Simulation summary

Ge (Fd-3m) with O on 1.56% of the Ge sites (6.8×10²⁰ cm⁻³), periodic array of neutral dopants, at the undoped r2SCAN lattice, site symmetry mm2, no spin-orbit coupling, conduction band edge taken at L
functional: r2SCAN
remark: not checked against measurements; another form is close in energy, and other methods may prefer it; its carriers are neither clearly free nor bound; the valence band edge is ill-defined
shift on doping of the fourth-lowest level into which the valence band edge splits: 0.377 eV
spectral weight of the fourth-lowest level into which the valence band edge splits: 18 %

P-4m2 Si3Ge with 7.5×10²⁰ Cd atoms/cm³ occupying 2.08% of the Si positions, chemically ordered alloy, neutral supercell dopants, site coordinated by 2 Si + 2 Ge, host r2SCAN lattice constants, mm2 site symmetry, SOC neglected
functional: r2SCAN
remark: not checked against measurements; another form is close in energy, and other methods may prefer it; its carriers are neither clearly free nor bound; the valence band edge is ill-defined
shift on doping of the fourth-lowest level into which the valence band edge splits: 0.349 eV
spectral weight of the fourth-lowest level into which the valence band edge splits: 35 %

R3m InGaZnO4 with 25% of the Zn atoms replaced by Ti (3.1×10²¹ cm⁻³), host crystal with unmixed Ga and Zn layers at its undoped r2SCAN lattice constants, regularly spaced neutral dopants on sites with mirror symmetry only, without spin-orbit effects
functional: r2SCAN
remark: not checked against measurements; another form is close in energy, and other methods may prefer it; the valence band edge is ill-defined
shift on doping of the fourth-lowest level into which the valence band edge splits (majority spin): -0.442 eV
spectral weight of the fourth-lowest level into which the valence band edge splits (majority spin): 35 %
shift on doping of the fifth-lowest level into which the valence band edge splits (majority spin): 5.085 eV
spectral weight of the fifth-lowest level into which the valence band edge splits (majority spin): 18 %

cubic BN (F-43m) with Si on 3.12% of the N sites (2.7×10²¹ cm⁻³), periodic array of neutral dopants, at the undoped r2SCAN lattice, site symmetry 3m, no spin-orbit coupling
functional: TASK on r²SCAN geometries
remark: not checked against measurements; another form is close in energy, and other methods may prefer it
shift on doping of the fourth-lowest level into which the valence band edge splits (majority spin): 1.726 eV
spectral weight of the fourth-lowest level into which the valence band edge splits (majority spin): 16 %